1. gaseous MgCp(OSiMe3), name: (cyclopentadienyl)(trimethylsiloxo)magnesium: ωB97M-V//ωB97X-D3(BJ) Mg 3s character of the excess-electron orbital in the relaxed anion 64 %, excess-electron MO fraction outside the free atoms' occupied AO shells (optimized anion) 27 %, excess-electron orbital RMS radius (optimised anion) 2.6 angstrom
2. gaseous MgCpCl, name: chloro(cyclopentadienyl)magnesium: ωB97M-V//ωB97X-D3(BJ) Mg 3s character of the excess-electron orbital in the relaxed anion 66 %, Cl 3p character of the excess-electron orbital in the relaxed anion 6 %, excess-electron MO fraction outside the free atoms' occupied AO shells (optimized anion) 22 %, excess-electron orbital RMS radius (optimised anion) 2.5 angstrom